Computed values

Ni8Bi2P (space group No. 71) was studied in GGA-PBEsol (remark: without LO-TO splitting), where its highest zone-center phonon equals 376 cm-1.

Within HSE06, Zr2Ni3 (space group No. 64) (remark: without LO-TO splitting) is found to have a highest zone-center phonon of 349 cm-1.

ordered Ta0.5Nb0.5CoSi2 (space group No. 115) was studied in GGA-PBEsol (remark: without LO-TO splitting), where its highest zone-center phonon equals 419 cm-1.

Within GGA-PBEsol, rock salt YSe (P = 1.5 GPa) (remark: without LO-TO splitting) is found to have a highest zone-center phonon of 220 cm-1.

Within SevenNet-l3i5 (machine-learned potential), MgCu2SiTe4 (space group No. 38) (remark: without LO-TO splitting) is found to have a highest zone-center phonon of 293 cm-1.

Within GGA-PBEsol, Y4SnAsS2 (space group No. 10) (remark: without LO-TO splitting) is found to have a highest zone-center phonon of 275 cm-1.

Cu2Co2TeO6 (space group C2/m) was studied in PET-OMat-S (machine-learned potential) (remark: without LO-TO splitting), where its highest zone-center phonon equals 487 cm-1.

Within SG4, Na2AuCuSe2 (space group No. 12) (remark: without LO-TO splitting) is found to have a highest zone-center phonon of 326 cm-1.

Fe2Co2In (space group No. 166) was studied in r²SCAN (remark: without LO-TO splitting), where its highest zone-center phonon equals 257 cm-1.

KBiNb2O6 (space group No. 121) was studied in SevenNet-l3i5 (machine-learned potential) (remark: without LO-TO splitting), where its highest zone-center phonon equals 700 cm-1.

MnFe8Pt3Pd4 (space group No. 99) was studied in GGA-PBEsol (remark: without LO-TO splitting), where its highest zone-center phonon equals 308 cm-1.

Ti4Ru (space group No. 87) was studied in SevenNet-0 (machine-learned potential) (remark: without LO-TO splitting), where its highest zone-center phonon equals 189 cm-1.

Within MACE-MPA-0 (machine-learned potential), Ta2FeIr2CoAl2 (space group No. 115) (remark: doubtful: it relaxed to a cell whose proportions differ from the given one's by over 8%; without LO-TO splitting) is found to have a highest zone-center phonon of 302 cm-1.

Within PET-OMAD-S (machine-learned potential), CuHg2TlSe4 (space group No. 8) (remark: without LO-TO splitting) is found to have a highest zone-center phonon of 186 cm-1.

Within GGA-PBEsol, MgCoPt2B (space group No. 123) (remark: without LO-TO splitting) is found to have a highest zone-center phonon of 621 cm-1.

TaMn2AlB4 (space group No. 47) was studied in MACE-MPA-0 (machine-learned potential) (remark: without LO-TO splitting), where its highest zone-center phonon equals 784 cm-1.

CH3Cl (space group P21/c) (at 4 GPa) was studied in HSE06+D3(BJ) (remark: without LO-TO splitting), where its highest zone-center phonon equals 3243 cm-1.

Within GGA-PBEsol, TiCu3Al2 (space group No. 194) (remark: without LO-TO splitting) is found to have a highest zone-center phonon of 337 cm-1.

Within PET-OMat-S (machine-learned potential), MoAgCl6 (space group No. 148) (remark: without LO-TO splitting) is found to have a highest zone-center phonon of 335 cm-1.

Within MACE-MPA-0 (machine-learned potential), Cu2SiS4 (space group No. 121) (remark: doubtful: it relaxed to a cell whose proportions differ from the given one's by over 8%; without LO-TO splitting) is found to have a highest zone-center phonon of 449 cm-1.

Within MACE-MPA-0 (machine-learned potential), SmPt2Zn2 (space group P4/mmm) (remark: without LO-TO splitting) is found to have a highest zone-center phonon of 217 cm-1.

Within r2SCAN+D3(BJ), CuN2 (space group No. 166) (lattice parameters set to CuO2 values) (remark: without LO-TO splitting) is found to have a highest zone-center phonon of 584 cm-1.

Ba3MgFe2O9 (space group P-3m1) was studied in PET-OMat-S (machine-learned potential) (remark: without LO-TO splitting), where its highest zone-center phonon equals 509 cm-1.

Lu2PBi (space group No. 129) was studied in MACE-MPA-0 (machine-learned potential) (remark: without LO-TO splitting), where its highest zone-center phonon equals 339 cm-1.

Within EAM (force field), Pd4Cu5 (space group No. 71) (remark: without LO-TO splitting) is found to have a highest zone-center phonon of 220 cm-1.

Within GGA-PBEsol, RbReO4 (space group No. 88) (remark: without LO-TO splitting) is found to have a highest zone-center phonon of 980 cm-1.

Ag3TlGa2S6 (space group No. 82) was studied in GGA-PBEsol (remark: without LO-TO splitting), where its highest zone-center phonon equals 355 cm-1.

ordered CaZnGe0.5Sn0.5 (space group No. 187) was studied in GGA-PBEsol (remark: without LO-TO splitting), where its highest zone-center phonon equals 229 cm-1.

Within GGA-PBEsol, NbNi2Si (space group No. 225) (remark: without LO-TO splitting) is found to have a highest zone-center phonon of 266 cm-1.

C14H4Te12 (space group No. 4) was studied in rVV10 (remark: without LO-TO splitting), where its highest zone-center phonon equals 3046 cm-1.

Al3S4 (space group No. 12) was studied in MACE-MPA-0 (machine-learned potential) (remark: without LO-TO splitting), where its highest zone-center phonon equals 417 cm-1.

Within GGA-PBEsol, Ge5MoRh4 (space group No. 123) (remark: without LO-TO splitting) is found to have a highest zone-center phonon of 221 cm-1.